DFT results

- polar o-phase of HfO2 (Pca2_1) with Si substituting 6.25% of the cations and 3.12% of the O sites left vacant without charge compensation, zero external stress, single Hf30Si2O62 SQS cell, concerted ferroelectric switching by O migration across the cation layers via Pbcm: PBEsol (remark: not checked against measurements) ferroelectric switching energy barrier 185.2 meV per formula unit, energy difference between the reversed and initial states at fixed dopant positions 29.2 meV per formula unit, Ps along c (ΔP/2) 77.4 μC/cm²
- dissociation of SiH2Cl2* into SiH2Cl* and Cl* on the Si-terminated HfSi(210) surface (lattice parameters b < c < a): r2SCAN+rVV10//rev-vdW-DF2 (remark: the same calculation in rev-vdW-DF2 missed its lab check; it probably has a faster way to split) activation barrier relative to the adsorbed reactant 0.16 eV, Ea,app (from the gas-phase reactant) -1.60 eV
- oxygen vacancy with incorporated fluorine near the interface of amorphous SiO2 on amorphous InGaZnO4, model 2, at a depth of 1.7 Å in amorphous SiO2 from interface 1: r2SCAN (remark: one site in one model; shallow levels aren't counted; a nearby site is lower; a lower state of another sort isn't counted) most stable charge state over the full EF range of the a-InGaZnO4 bandgap 1 e
- alpha-quartz silica, S dopant on an O site paired with a C dopant on a Si site, charge 0, C1 symmetry, local vibrational mode: the 3rd highest of 3, in a phonon gap: RPBE at r2SCAN's lattice (remark: its lab check passed, but had no case like this; may lie within the host's longitudinal optical band) harmonic vibrational wavenumber 866 1/cm
- gaseous AlMe2(OSiH3), name: dimethyl(siloxo)aluminium: CCSD(T)//ωB97X-D3(BJ) (remark: not checked against measurements) IE_v 10.07 eV, adiabatic ionization energy 9.24 eV, EA_adiab 0.16 eV, anion vertical detachment energy 1.03 eV
- Si–O bond cleavage in Si(OSiH3)F2-OSiH3 (SiO2 cluster model) by HF with HCl in aqueous solution, associative reaction path, 1 M etchant as a preformed complex, 3 added explicit waters: LC-ωPBE-D3(BJ)/SMD//B3LYP-D4 (remark: this method missed its lab check) activation free energy at 25 °C (largest rise from the reactants or any earlier minimum) 53.0 kJ mol⁻¹, log10 of the pseudo-first-order Eyring rate constant per bond in s⁻¹ at 25 °C and 1 mol/L preassociated etchant 3.5
- gas-phase dissociation GeMe3(NEtMe) → GeMe2(NEtMe) + CH3: ωB97M-V//ωB97X-D3(BJ) (remark: not checked against measurements) BDE at 0 K 3.29 eV
- amorphous 2:1:1 indium-gallium-zinc oxide, In atom (bonded to 5 O; to 6 O without the defect; 2.39 Å from the defect) at an O vacancy (charge 0; the missing O was bonded to 2 In, 1 Ga and 1 Zn; nearest metals Zn at 1.4 Å, In at 2.3 Å, In at 2.4 Å, Ga at 2.4 Å and Zn at 3.5 Å): r2SCAN (remark: such values missed their lab check, which had only other elements; a learned potential made the glass; it may ionize in a larger cell) ¹¹⁵In nuclear quadrupole coupling constant (C_Q) 152 MHz, electric field gradient asymmetry parameter 0.42
- an isolated pair of neutral K and Y atoms, lowest electronic state found, classical scattering by the repulsive part of the potential, by centre-of-mass energy: scalar-relativistic LDA (remark: not checked against measurements) MTCS at 100 eV 4.33 Å², MTCS at 300 eV 2.53 Å², MTCS at 1000 eV 1.25 Å², MTCS at 3000 eV 0.597 Å²
- O vacancy that has trapped two H in amorphous In–Ga–Zn oxide of composition In:Ga:Zn = 5:1:6, site-averaged: DD-PBE0 (remark: a learned potential made the glass; not checked against measurements) ΔE per H for filling the vacancy from H2(g), q = 0 (empty) → 0 (filled), EF = E_CBM (negative = favorable) 0.23 eV, ΔE per H for filling the vacancy from H2(g), q = +2 (empty) → 0 (filled), EF = E_CBM (negative = favorable) 0.03 eV
- formation of Mo(N(CH3)2)3(SiH3) and HN(CH3)2 from Mo(N(CH3)2)4 and SiH4 in the gas phase: PBE0-D3(BJ)//ωB97X-D3(BJ) (remark: not checked against measurements; a ground state's spin is unsure) heat of reaction ΔH at 298 K 42.0 kJ mol⁻¹
- gallium arsenide, Ag dopant on a Ga site: HSE06 (remark: a further charge may be stable) highest thermodynamically stable charge state 0.00 e, lowest value of q among the stable charge states -2 e
- a shorted capacitor of wurtzite AlN (0001) between Ti-ended TiN(111) electrodes, 8 cation planes thick, rock-salt TiN strained to fit the film, abrupt single-domain model: r2SCAN+rVV10 (remark: not checked against measurements; sensitive to spin) electric displacement field at the center of the film 137.0 μC/cm²
- Sb-substituted 3C-SiC (F-43m) at a doping level of 1.5×10²¹ atoms/cm³ (3.12% of C lattice positions), regularly spaced neutral dopants, constrained to the pristine r2SCAN cell, no SO coupling: r2SCAN (remark: not checked against measurements) carrier group velocity at the Fermi surface divided by that of the pristine host band, corrected for the array's zone folding 1.01, unfolded-band spectral weight at kF 77 %, Sb-projected weight of the band at EF 5.7 %, host band weight on the substitution site before doping (at the Fermi surface) 0.9 %
- the gas-phase dissociative electron attachment e⁻ + ZnMe(NHMe) → Zn(NHMe)⁻ + CH3: B2GP-PLYP-D3(BJ)//ωB97X-D3(BJ) (remark: not checked against measurements) thermodynamic energy threshold E_thr at 0 K 1.97 eV
- diamond cubic Si (Fd-3m), In on Si's site next to interstitial Fe, charge 0, spin 3/2, about C2v symmetry, nucleus: Si with 3 Si at 2.33 to 2.34 Å, 1 Fe at 2.45 Å and 1 In at 2.62 Å, 2.45 Å from the atom with the most spin, mean of 2 alike: DD-PBE0 on HSE06 geometries N↑ − N↓ in the atom's Voronoi cell 0.090 electrons
- otherwise H-covered Ge(110), reaction SiH2I2(g) → SiH2I* + I* (dissociative adsorption) at two bonded surface atoms (bare Ge and bare Ge), 1.36 nm² cell: RPBE//r2SCAN+rVV10 (remark: r2SCAN+rVV10 missed its lab check on barriers) activation barrier relative to the adsorbed state 0.23 eV, relative energy of the transition state (zero = separated reactants) 0.44 eV, activation energy for the back reaction 1.20 eV, energetic span of the reaction path (largest rise from any state to a later one) 0.44 eV
- gaseous TiMeF, name: fluoro(methyl)titanium: B2GP-PLYP-D3(BJ)//ωB97X-D3(BJ) (remark: the singlet is spin-contaminated, so the true gap is probably about twice this) S–T gap E_singlet − E_triplet (without ZPVE) 0.42 eV
- AlN with 12.5% cation-site Hf doping compensated by 4.17% cation-site vacancies in the layered-hexagonal (h-BN-type) phase, layers held planar, cell and ions relaxed to zero stress, single Al40Hf6N48 SQS cell: r2SCAN+rVV10 (remark: not checked against measurements) relative energy (wurtzite phase = 0) 136.2 meV per formula unit
- TiF4 on clean Rh(111), molecularly adsorbed at 1.01 per nm²: r2SCAN+rVV10 deformation energy of the surface 0.11 eV, deformation energy of the adsorbate 2.65 eV, interaction energy (E_int) of the distorted fragments, adsorbate and surface -3.68 eV, change in nonlocal dispersion energy on adsorption -0.44 eV, change in vibrational zero-point energy (ZPE) due to adsorption 0.00 eV, maximum harmonic frequency of the adsorbate 737 1/cm
- Co–Te pair (neutral atoms, isolated), lowest-lying state found, measured from the free-atom dissociation limit: scalar-relativistic ωB97M-V (remark: not checked against measurements) interaction energy at a separation of 2.2 Å -2.011 eV
- Ta4N5 (I4/m), r2SCAN structure: LAK + Boltzmann transport with a constant mean free path (remark: not checked against measurements) transverse orbital magnetoresistance ratio averaged over three axes for field times mean free path of 100 T nm 0.77 %, transverse orbital magnetoresistance ratio averaged over three axes for field times mean free path of 1000 T nm 29 %, longitudinal Lorentz-force magnetoresistance Δρ/ρ0 (three-axis mean, B × mean free path = 100 T nm) 0.15 %, longitudinal Lorentz-force magnetoresistance Δρ/ρ0 (three-axis mean, B × mean free path = 1000 T nm) 4.3 %
- the aqueous equilibrium [MoO2(C4H4O6)(OH)(H2O)]⁻ ⇌ [MoO2(C4H3O6)(OH)(H2O)]²⁻ + H⁺, ligand, in any protonation state: L-tartrate: PBE0-D3(BJ)/SMD//B3LYP-D4 with 12 explicit outer waters (remark: the same calculation in ωB97M-V/SMD missed its lab check; the method's mean absolute error on like measurements is 2.2 log units) acid dissociation exponent at 25 °C 0.4
- gas-phase dissociative electron attachment e⁻ + HfCp(OMe)2 → HfCp(OMe) + OCH3⁻: ωB97M-V//ωB97X-D3(BJ) (remark: not checked against measurements; spin-contaminated) thermodynamic energy threshold E_thr at 0 K 3.44 eV
- cuprous oxide (Pn-3m, #224), Al dopant on a Cu site: r2SCAN aluminum Bader net charge at a total defect charge of +2 2.23 e, aluminum Bader net charge at a total defect charge of +1 1.95 e, aluminum Bader net charge at a total defect charge of 0 1.70 e
- gaseous GaCl2(NSi2H6), name: dichloro(disilylamido)gallium: CCSD(T)//ωB97X-D3(BJ) (remark: not checked against measurements) adiabatic ionization energy 9.53 eV, E(neutral) − E(anion) with both at the neutral equilibrium geometry 0.22 eV, EA_adiab 1.65 eV, anion vertical detachment energy 3.09 eV
- Mo(110) surface reaction step MoCl5(s) + AlH2(s) → MoCl4(s) + AlH2Cl(s), with (s) denoting an adsorbed surface species: RPBE//rev-vdW-DF2 (remark: this method puts whole depositions too far uphill) reaction energy relative to isolated adsorbed species, without coadsorbate interactions -1.42 eV
- O vacancy close to the interface between SiO2 and 4H-SiC(11-20), 4.7 Å into the amorphous SiO2 from interface 2, at a site bonded to 2 Si, Fermi level at the VBM of 4H-SiC, against O2 molecules: HSE06 (remark: one site in one model; not checked against measurements) formation energy, charge state +1 5.23 eV, formation energy, charge state 0 5.29 eV
- Pbca Hf0.5Zr0.5O2 doped with 3.12% Ca on the cation sublattice, with 1.56% charge-compensating plus 1.56% uncompensated vacancies on the O sublattice, cell and ions relaxed to zero stress, single Zr16Hf15CaO62 SQS cell: r2SCAN+rVV10 effective coordination number of O 3.4, average bond length lav of O 2.136 Å
- NiSi (Pnma), randomly placed Ni atoms on Si sites, 6.2 per 100 lattice sites, or 12% of the Si sites: r2SCAN on PBEsol geometries (remark: many defects may have changed form on relaxing; a cell changed shape, which a film might not allow; not fully relaxed) Fermi-level DOS per atom 0.36 states/(eV atom)
- a shorted capacitor of tetragonal (P4mm) PbZr0.5Ti0.5O3 (001) between SrO-ended SrRuO3(001) electrodes, 17 cation planes thick, ending in (Zr,Ti)O2, ordered alloy, cubic perovskite SrRuO3 strained to fit the film, abrupt single-domain model, planes counted from the interface that the polarization points away from: r2SCAN+rVV10 (remark: not checked against measurements) out-of-plane polar cation–anion displacement in cation layer 7 0.28 Å, out-of-plane polar cation–anion displacement in cation layer 8 0.37 Å, out-of-plane polar cation–anion displacement in cation layer 9 0.28 Å, out-of-plane polar cation–anion displacement in cation layer 10 0.37 Å, out-of-plane polar cation–anion displacement in cation layer 11 0.28 Å, out-of-plane polar cation–anion displacement in cation layer 12 0.37 Å
- chlorinated m-HfO2(-111), Cl areal density 9.2 × 10¹⁴ cm⁻², reaction Hf(acac)2* + Cl* + Hacac(g) → Hf(acac)3* + HCl(g) at a top Hf atom (originally bonded to 4 O and 3 Cl), lateral cell area of 1.31 nm²: RPBE//r2SCAN+rVV10 (remark: not checked against measurements; a state may be metastable; crowded by its periodic images; includes the strain of a crowded layer; may include a rearrangement of the surface) ΔE_uptake of the ligand -0.29 eV